Calculated properties

Task: estimate the HISS result for H at an interstitial site in amorphous In-Si oxide (In:Si = 14:1 at. ratio) (sample #1 (152 atoms), Fermi level at the CBM, relative to ½H₂) (remark: a learned potential made the glass; not checked against measurements).
Answer: formation energy at the most stable site (charge +1) -1.16 eV, formation energy at the most stable site (charge -1, counting only the hydride at -1) 0.42 eV and formation energy at the most stable site (charge -1, as a hydroxyl beside two trapped electrons) 1.09 eV

Q: What does r²SCAN give for interstitial H in amorphous In-W oxide (In:W = 14:1) (156-atom sample no. 2, Fermi level at the conduction band minimum, against ½H2) (remark: a learned potential made the glass; not checked against measurements)?
A: The formation energy at the most stable site (charge +1) is -1.23 eV and the formation energy at the most stable site (charge -1, counting only the hydride at -1) is 0.76 eV.

Q: What does r²SCAN give for H interstitial in 3:1:2 (In:Sn:Zn) amorphous In-Sn-Zn oxide (sample #5 (145 atoms), Fermi level at the CBM, relative to ½H₂) (remark: a learned potential made the glass; not checked against measurements; the trap may ionise in a larger cell; includes a lasting rearrangement of the glass)?
A: The formation energy at the most stable site (charge -1, as a hydroxyl beside two trapped electrons) is 0.34 eV.

Q: What does r²SCAN give for H interstitial in 4:1:1 (In:Ga:Sn) amorphous In-Ga-Sn oxide (sample #3 (155 atoms), Fermi level at the CBM, relative to ½H₂) (remark: a learned potential made the glass; not checked against measurements)?
A: The formation energy at the most stable site (charge +1) is -1.51 eV and the formation energy at the most stable site (charge -1, counting only the hydride at -1) is 1.35 eV.